First-principles data

| Crystal | Method | HSE06 separation of the Weyl nodes closest to the Fermi level [Å⁻¹] | log10 conduction-band electron density (cm⁻³, HSE06, T = 300 K) |
|---|---|---|---|
| rock salt lead selenide | HSE06 with spin-orbit coupling | 0.00 | 16.9 |